* Sr2CaRh4Sb3 (P-4m2): r²SCAN elastic constant (C11) 121 GPa, elastic constant (C12) 67.2 GPa, elastic constant (C13) 80.6 GPa, elastic constant (C33) 135 GPa, elastic constant (C44) 32.6 GPa, elastic constant (C66) 36.6 GPa
* MgNiSn2 (Cmmm): r²SCAN permittivity at 633 nm (ε1) 1.2, permittivity at 633 nm (ε2) 24